Computed values

At the MACE-MPA-0 (machine-learned potential) level, alpha-quartz SiO2 (space group No. 154) shows an energy relative to the Cmce structure of 0.930 meV/atom.